Computed values

According to r²SCAN, monoclinic Sn2CdAg2Au4 [Cm] (remark: doubtful: the cell and its end members may not have kept one structure) has an energy of mixing from Au4Ag2Cd3 and Au4Ag2Sn3 in the C2/m structure of 5.836 meV/atom.